formula & system & theory & remark & passivation reaction energy (negative if exothermic) exchanging atoms with H2 molecules (Fermi level at mid-gap of 4H-SiC) [eV] \\
\hline
S on C's site with added H near the interface of SiO2 on 4H-SiC(11-20) & 2.2 Å into the 4H-SiC from interface 1 & r²SCAN & one site in one model; not checked against measurements & -0.21 \\